| Crystal | Space group | Case | Functional | Remark | Result |
|---|---|---|---|---|---|
| near-interfacial oxygen vacancy in the Al₂SiO₅/GaN(0001) system | - | 3.0 Å into the amorphous Al2SiO5 from interface 1, the Ga face, (0001), of GaN against Al2SiO5, total charge 0, reaction: the O vacancy + H2 → 2 H on its cations | r2SCAN+rVV10 | one path at one site in one model; may include a change elsewhere in the stack; not checked against measurements | energy barrier from the initial state to the transition state 0.84 eV; reverse energy barrier 1.34 eV; reaction energy ΔEr (EFS − EIS) -0.51 eV |
| non-crystalline Al₂SiO₅ | - | one Kr atom, at one cell's bottleneck, in a ring of 4 Al, 2 Si and 6 O atoms, centred 1.93 Å from the nearest atom of the undisturbed glass, closest contact Kr to O 2.62 Å | r2SCAN on r2SCAN+rVV10 geometries | not checked against measurements; a learned potential made the glass; bonds of the glass change; one of the path's saddles is unconfirmed, so the barrier may be too low | percolation barrier for permeation through the glass, measured from the free gas 3.49 eV; migration energy Em (deepest site to the peak of the lowest-barrier path across the glass) 2.63 eV |
| initially bare Ru(0001), then modified (added O: 11.9 per nm²) | - | recoil ejection of O from the surface, kick along the outward normal to the O atom, which has 3 O-Ru bonds to the surface and is outermost, 0.76 nm² cell at 0 K, one trajectory after a recoil of 5.392 eV | r2SCAN molecular dynamics | - | net upward shift of the oxygen atom 7.06 fs into the trajectory 0.53 angstrom; net upward shift of the oxygen atom 16.97 fs into the trajectory 1.05 angstrom; net upward shift of the oxygen atom 32.61 fs into the trajectory 1.57 angstrom; net upward shift of the oxygen atom 53.61 fs into the trajectory 2.06 angstrom |
| a 5-atom Re cluster on Ti(0001) | - | unreacted with the surface | RPBE | the same calculation in r2SCAN+rVV10 missed its lab check; the slab's magnetism may be an artefact | energy of the heaped or upright form relative to the flat-lying form 1.88 eV |
| a Ga dangling bond (backed by three N) near the interface of SiO2 on the polar faces of GaN | - | 0.7 Å into the GaN from interface 1, the Ga face, (0001), of GaN against SiO2, total charge 0, reaction: among the atoms of Ga-H + H′2, a step that breaks Ga-O, Ga-H and H-H and forms Ga-H and H-H | HISS | one path at one site in one model; not checked against measurements | energy of the initial state with respect to a lone neutral passivated site and a free H₂ molecule 0.02 eV |
| Mn-for-Sc substitution at the Al₃Sc(111)‖bilayer-graphene coincidence interface | - | 1 solute atom/0.87 nm², supercell matching 3:16 surface cells, rotation θ = 30°, ε(graphene) = 1.8%, 1.8% | RPBE+D4 | not checked against measurements; an idealized interface, with no sites tried inside the graphene | min E_seg vs. substitutional solute in bulk Al₃Sc (E_seg < 0: segregation favored) -0.45 eV |
| rhombohedral LaAlO₃ | R3̄c, #167 | N–Ca complex (N_O–Ca_La), global-minimum configuration found for each charge state | hybrid DFT (HSE06) | rough, as the host's stress is far from linear; the supercell may bias an open shell's anisotropy; depends on the cell's size; its two charges lie on unlike sites or axes; not checked against measurements | (+4/+3) charge transition level above the VBM at -1.5% hydrostatic volume change 0.507 eV; (+4/+3) charge transition level above the VBM at +1.5% hydrostatic volume change 0.638 eV |
| nitrogen on the oxygen site with added hydrogen near the interface of a-SiO₂ on a-InGaZnO₄ | - | a-InGaZnO₄ side of interface 1, d = 3.0 Å | hybrid DFT (HSE06) | one site in one model; a metastable level; the passivant doesn't stay bonded at the defect; this method missed its lab check | trap energy ET − EV for the +1/0 transition, with respect to the a-InGaZnO₄ valence band 1.44 eV |
| P42/nmc-phase Hf₀.₅Zr₀.₅O₂ whose cation sites are 3.12% Mg and whose O sites are 1.56% vacant, the vacancies compensating the dopant | - | epitaxial constraint: polar phase (001), biaxial strain +1%, orientation of lowest energy for this phase, 1 SQS, Zr₁₆Hf₁₅MgO₆₃ | HSE06 on r2SCAN+rVV10 geometries | not checked against measurements; the tetragonal cell is distorted, and is tetragonal only on average | top of the occupied states relative to that of the polar orthorhombic Pca2_1 film, anion-aligned -0.09 eV; E_CBM − E_CBM(polar Pca21 film), aligned at the anions 0.28 eV |
| an extra O atom in amorphous W64B20N16 | - | mean over cells | DFT (r2SCAN) | not checked against measurements; a most stable site has a host atom moved to another place, and a lower one may have been missed; a learned potential made the glass | zero-point correction to the solution energy at the most stable site (from triplet O2 gas) 0.04 eV |
| TiN | Fm3̄m, #225 | ordered alloy formed by replacing 1 out of every 8 Ti atoms with Mo, neutral Ti7MoN8 cell of symmetry Fm-3m, in tension along [100], other stresses relaxed | DFT (r2SCAN) | - | true stress σ at a tensile strain of 1% 5.50 GPa; true stress σ at a tensile strain of 2.5% 12.6 GPa; true stress σ at a tensile strain of 5% 21.8 GPa; true stress σ at a tensile strain of 7.5% 28.4 GPa; true stress σ at a tensile strain of 10% 32.2 GPa; true stress σ at a tensile strain of 12.5% 33.9 GPa |
| 1L-SnS (SnS-type) | - | at -2% strain along the armchair axis with the other axis held, in a form that is relaxed from a start with the two planes slid opposite ways, and the metals close together between the chalcogens, on the polar form's lattice | r2SCAN+rVV10 | not checked against measurements | E − E_polar 451.29 meV per 4-atom cell |
| zincblende GaAs | F4̄3m, #216 | interstitial Ni (Niᵢ), global-minimum configuration found for each charge state | hybrid DFT (HSE06) | - | lowest principal value of the defect elastic dipole, q = +1, Fermi energy at the valence-band maximum (expansion positive) 1.9 eV; intermediate principal double-force moment of the defect (elastic dipole, positive = expansive), charge +1, Fermi level at the top of the valence band 4.1 eV; P_max(q = +1, EF = E_VBM), largest eigenvalue of the elastic dipole tensor (positive = expansion) 4.1 eV |
| orthorhombic PbZrO₃ | - | interstitial Pt (Ptᵢ) | G₀W₀@r2SCAN + r2SCAN relaxation energies | a lower state may be missing; spin-orbit coupling matters here, and is left out; less sure for a partly filled d or f shell; the host's gap is unsure; not converged with the cell's size; not checked against measurements | (2+/0) transition level above the valence band 1.99 eV; (0/2-) transition level above the valence band 3.35 eV; (2-/4-) transition level above the valence band 3.60 eV |
| Si-doped layered hexagonal Al₀.₇₅Sc₀.₂₅N with charge-compensating cation vacancies (Si on 6.25%, vacancies on 2.08% of cation sites), layers held flat | - | in-plane lattice fixed to that of wurtzite (0001) at -1% biaxial strain, one Al₃₂Sc₁₂Si₃N₄₈ special quasirandom structure | r2SCAN+rVV10 | - | effective coordination number of N 3.2; mean bond length at N sites 1.845 angstrom |
| Ti(CH₃)Cl₃ on Cl-covered, Si-terminated TiSi₂(111) (C54 phase, Cl coverage 10.3 nm⁻²) | - | supercell area of 1.36 nm² | rev-vdW-DF2 | this method missed its lab check on clean surfaces; the surface itself rearranges; the layer rearranges into a lower form than its reference; it may split as it lands; the layer has a lower arrangement that the search missed; may include a further rebuilding of the surface | adsorption energy (negative values indicate binding) -0.42 eV |
| [MoO₂(C₂HO₄)₂(H₂O)] in aqueous solution | - | distorted octahedral, singlet, ligand bound by 3 carboxyl O, protonated at carboxyl O ×2; ligand, in any protonation state: oxalate | ωB97M-V/SMD//B3LYP-D4 with no outer waters | - | IAO net charge q(Mo) 1.88 e; mean intrinsic atomic orbital charge per oxalate ligand -0.48 e; average oxo ligand charge (IAO) -0.51 e; IAO fragment charge of coordinated H2O 0.10 e; most positive IAO partial charge among the hydrogen atoms 0.458 e |
| hydroxyl-terminated monoclinic HfO₂(1̄11) with 2.3 terminal and 2.3 bridged OH per nm² | - | band of the rock of CH3 bonded to Si (mixed with the antisymmetric Si-C stretch of CH3 bonded to Si; the lower in wavenumber of 2 such; 2 modes per cell) at the reacting site after the step O-H* + SiMe3(NMe2) → O-SiMe3* + HNMe2, 1.3 nm² surface cell | DFT (PBEsol) | not checked against measurements; the product may have lower forms; rough, from few k-points | total in-plane IR intensity per cell (both components added) 74 km/mol |
| amorphous multicomponent oxide with In, Ga and Zn cations in a mole ratio of 10:1:1 | - | O atom (bonded to 3 In and 1 Zn; 3.45 Å from the defect) at an O vacancy holding one H (charge +1; as H on metal; the missing O was bonded to 2 In and 1 Ga; nearest metals In at 1.8 Å, In at 2.2 Å, Ga at 2.8 Å, In at 3.2 Å and In at 3.6 Å) | LAK on r2SCAN geometries | such values missed their lab check; a learned potential made the glass | C_Q(¹⁷O) -4.37 MHz |
| adatom of silicon on the Si-terminated (101̄0) facet of VSi₂ (C40) | - | outermost atoms shifted to the lowest-energy configuration found without enlarging the as-cut cell | DFT (PBEsol) | the same calculation in r2SCAN missed its lab check on pure metals' adatoms; its lowest form is Si vacancy plus 2 × Si adatom; this form of the face wouldn't be stable in equilibrium | migration energy barrier in the [010] direction 0.87 eV; Em along [010] (from the lowest metastable state on the path) 0.71 eV; E_saddle (along [010], relative to the unreconstructed defect) 0.66 eV |
| 4H-SiC(0001̄) that is otherwise covered with H | - | reaction Cl* + H* → HCl(g) (recombinative desorption) at two neighbouring top atoms (C-Cl and C-H), 0.98 nm² supercell | RPBE//r2SCAN+rVV10 | r2SCAN+rVV10 missed its lab check on barriers; its electronic state is in doubt; the saddle may be that of another motion | reverse activation energy, taken as the largest rise from a minimum to a saddle point 0.03 eV |
| O vacancy with added H and NH2 near the interface of SiO2 on Si(001) (model 2) | - | in the silicon, 0.8 Å away from interface 1 | DFT (r2SCAN) | one site in one model; a metastable level in HSE06; a lower structure may be missing; the same calculation in HSE06 missed its lab check | (+2/+1) charge transition level above the Si VBM 0.04 eV |
| monoclinic ZrO₂(1̄11) hydroxylated to 4.5 bridged OH groups/nm² | - | C atom (in C6H17HfN2O; bonded to 3 H and C; one of 2 alike) of the adsorbed product of the step O-Hf(NEtMe)3* + H2O → O-Hf(NEtMe)2(OH)* + HNEtMe (earlier: Hf(NEtMe)4 binds at O-H and loses NEtMe as HNEtMe), adsorbed at an areal density of 0.75/nm² | r2SCAN on r2SCAN+rVV10 geometries | the product may have lower forms | C Bader charge (ground state) 0.00 e; Bader charge of C with the core hole (hole charge included) -1.11 e; number of electrons gained by the adsorbate on core-hole formation from Bader analysis, which overestimates the charge transfer 0.12 |
| W(110)/a-Al₂O₃/W(110) stack with 6.2 extra O atoms per nm² | - | O atom (bonded to 3 Al at 1.78 to 1.92 Å; 2.5 Å from the defect's centre; 3.7 Å into the amorphous Al2O3 from the electrode's outer plane) at an O vacancy (1.4 Å outside the electrode's outer plane) in a stack | LAK ΔSCF on r2SCAN geometries | atoms' shifts narrowly missed their lab check; one small model of the interface; the stack has a lower, rebuilt form; the oxide's binding energies are probably too high | O 1s CEBE (zero at EF, scale calibrated to one measured line) 532.07 eV |